Q: What does r²SCAN+rVV10 give for initially bare rutile GeO2(110), after adsorbing 1.9 HF per nm² (1.07 nm² cell) (remark: sensitive to the slab's thickness)?
A: The nbb,broken per simulation cell is 0.

Task: estimate the r²SCAN+rVV10 result for the clean Cu(100) surface after uptake of 3.9 F atoms/nm² (A = 1.01 nm² per surface cell).
Answer: nbb,broken per simulation cell 0

Q: What does r²SCAN+rVV10 give for mixed H/Br-terminated Ge(100)-(2×1), made from the one-H-per-dimer-atom surface by replacing 4.7 H per nm² with Br (A = 1.28 nm² per surface cell)?
A: The nbb,broken per simulation cell is 0.

Q: What does r²SCAN+rVV10 give for initially bare Cu2O(111), after replacing 7.3 O per nm² by 2 Cl each (A = 1.24 nm² per surface cell) (remark: a rebuilt layer, which a real surface needn't reach)?
A: The nbb,broken per simulation cell is 21.